Calculated properties

With r2SCAN+rVV10, we obtain for Sn5S2Br6 (C2/m, #12) a mean electron effective mass of 0.51 m_e.